First-principles data

| compound | symmetry | system | functional | remark | result |
|---|---|---|---|---|---|
| rhombohedral RbAuF6 | R-3, No. 148 | +1% biaxial strain in the (0001) plane | HSE06 hybrid DFT | - | theoretical minimum vertical band gap 4.573 eV |
| monoclinic Sn2BiScSe2S3 | Cm, No. 8 | +3.6% biaxial strain in the (001) plane, other dimensions held | OFR2 | - | m_e* 0.27 m_e |
| monoclinic TaHf2SSe5 | Cm, No. 8 | - | MS-PBEl | doubtful: it includes the strain energy of another functional's geometry | E_f -1.13 eV per atom |
| Ga3Al2N4P | R3m | +2.4% uniaxial strain along [0001] | GGA-PBEsol | - | cell volume per atom 12.6 Å^3/atom |
| cubic Li6PO5I | F-43m, No. 216 | +2% biaxial strain in the (001) plane | G0W0+BSE | - | lowest direct exciton binding energy 0.744 eV; E_X (lowest bright state) 7.490 eV; n at 589 nm including e–h interaction 1.756 |
| Ti2Ni3 | Cmcm | +3% uniaxial strain along [100] | r2SCAN meta-GGA | - | distance from nickel to the furthest atom in its first coordination sphere 2.844 Å; average strain perpendicular to the loading direction -0.862 % |
| monoclinic RhMnNi2Se8 | C2/m, No. 12 | - | DFT-LDA | not the ground state | theoretical band-gap energy 0.00 eV |
| monoclinic PbGe5Se8 | C2/m, No. 12 | on the lattice of Sn5PbSe8 | r2SCAN+rVV10 | - | average nearest-neighbor distance ⟨d_NN⟩ 2.631 Å; Ge-site bond length averaged over the 6 nearest neighbours 2.830 Å |
| monoclinic YScO4 | Cm, No. 8 | -1% biaxial strain in the (001) plane | SevenNet-0 (machine-learned potential) | - | cell volume per atom 12.0 Å^3/atom |
| trigonal LaMnSbO6 | P312, No. 149 | +2% biaxial strain in the (0001) plane | GGA-PBEsol | - | maximum atom-resolved spin moment 2.712 μ_B; magnetocrystalline anisotropy energy (positive for an easy axis) 0.006 meV per atom; magneto-crystalline anisotropy energy (MAE) per volume (positive values favour an easy axis) 0.072 MJ/m³; orbital contribution to the magnetic moment of the most magnetic element -0.024 μ_B; E_strain 8.589 meV per atom; mean in-plane stress σ_∥ (positive = tensile) 5.403 GPa |
| orthorhombic Mg5BeNiS8 | Immm, No. 71 | - | PET-MAD-S 1.6 (machine-learned potential) | - | bulk modulus B_0 70 GPa |
| tetragonal ordered Hg0.25Zn0.75Te | I-42m, No. 121 | - | HSE06 hybrid DFT | - | E_f -0.53 eV per atom |
| monoclinic Ta5W3N6 | C2/m, No. 12 | - | BEEF-vdW | - | E_f -0.53 eV per atom |
| rhombohedral Li3CuF6 | R3, No. 146 | - | PBEsol+DMFT | - | long-time d-shell moment in the paramagnet (maximum over sites) 1.789 μ_B; highest instantaneous on-site magnetic moment of the d electrons 1.838 μ_B |
| Nb2GaC MAX phase | P63/mmc | +1% uniaxial strain along [0001], other dimensions held | BEEF-vdW | - | theoretical band-gap energy 0.00 eV |
| triclinic NiAg2Cu2Ir2 | P1, No. 1 | Cm order with 46% unlike pairs | r2SCAN meta-GGA | - | theoretical band-gap energy 0.00 eV |
| CaTi2O4-type magnesium aluminium oxide | - | - | HSE06 hybrid DFT | - | theoretical minimum vertical band gap 7.035 eV |
| tetragonal UCuP2 | I4/mmm, No. 139 | - | DFT-LDA | - | E_f -0.64 eV per atom |
| rhombohedral graphite (carbon) | R-3m, No. 166 | +2.4% uniaxial strain along [1-100] | rev-vdW-DF2 | - | E_strain 15.36 meV per atom; uniaxial normal stress (compression negative) 23.27 GPa |
| monoclinic V3Te2Se4 | Cm, No. 8 | +1% uniaxial strain along [010] | r2SCAN+D3(BJ) | - | a 13.72 Å; unit-cell parameter b 3.431 Å; lattice constant c 8.756 Å; mass per unit volume 6.259 g/cm3; average nearest-neighbor distance ⟨d_NN⟩ 2.473 Å; minimum first-shell distance around Te 2.547 Å |
| trigonal Ge2Bi2S5 | P3m1, No. 156 | P3m1 order with 21% unlike pairs | HSE06 hybrid DFT | - | theoretical band-gap energy 0.00 eV |
| rhombohedral Ga3Al2P4Bi | R3m, No. 160 | - | r2SCAN meta-GGA | - | E_f -0.42 eV per atom |
| orthorhombic ordered TiSbTe0.5Se0.5 | Imm2, No. 44 | at 0.5 GPa | GGA-PBEsol | - | electronic DOS in a window of about ±0.2 eV centered on the Fermi energy 0.193 states/eV per atom |
| orthorhombic ordered Sr0.5Ca0.5PbSe2 | Imma, No. 74 | - | r2SCAN0 | - | theoretical band-gap energy 3.40 eV |